When an O atom (bonded to 3 In and 1 Zn; 3.00 Å from the defect) at an O vacancy (charge +2; the missing O was bonded to 2 In and 1 Ga; nearest metals In at 2.3 Å, In at 2.3 Å, Ga at 2.4 Å, Zn at 2.6 Å and Zn at 3.4 Å) in amorphous In-Ga-Zn-O (In:Ga:Zn = 4:2:3) is calculated with HSE06 on r2SCAN geometries (remark: such values missed their lab check; a learned potential made the glass), the nuclear quadrupole coupling constant C_Q of ¹⁷O is -2.81 MHz. We ran r²SCAN on an O atom (bonded to 3 In and 1 Ga; 3.21 Å from the defect) at an O vacancy holding one H (charge +1; as H on metal; the missing O was bonded to 3 In and 1 Ga; nearest metals Ga at 1.7 Å, In at 2.2 Å, In at 2.5 Å, Ga at 3.3 Å and In at 3.4 Å) in amorphous indium gallium oxide with an atomic In:Ga ratio of 3:1 (remark: such values missed their lab check; a learned potential made the glass) and found that its nuclear quadrupole coupling constant C_Q of ¹⁷O is 3.24 MHz and its quadrupolar asymmetry parameter η_Q is 0.55.